Computed values

With r2SCAN ΔSCF on r2SCAN+rVV10 geometries, we obtain for a surface O atom (bonded to 3 Zn, and to Ga of the adsorbate; 0.1 Å above the adsorbate-free surface's top heavy atom) beside the adsorbed product of the step O-H* + O-GaMe2* → (O)2GaMe* + CH4 (earlier: GaMe3 binds at O-H and loses Me as CH4) on hydroxyl-terminated wurtzite ZnO(0001) with bridging OH at a surface density of 5.6 nm⁻² (adsorbate coverage of 0.92 per nm²) (remark: its lab check passed, but had no case like this; the slab has an unscreened polarization field; the product may have lower forms) an O 1s final-state shift vs. the substrate line of 0.04 eV.
Calculations on an O atom (bonded to 3 Hf at 2.03 to 2.29 Å; 2.4 Å from the defect's centre; 3.2 Å into the amorphous HfO2 from the SiO2/HfO2 interface nearest the channel's upper face) at an O vacancy (charge 0; 2.9 Å into the amorphous HfO2 from the SiO2/HfO2 interface nearest the channel's upper face) in a stack of Si(110)/SiO2/HfO2 stack with PBEsol ΔSCF on HSE06 geometries (remark: atoms' shifts narrowly missed their lab check; one small model of the interface; includes this model's interface dipole) yield a final-state ΔE_B of O 1s relative to the mean line in amorphous SiO2 on the channel's upper surface without the defect of -1.37 eV.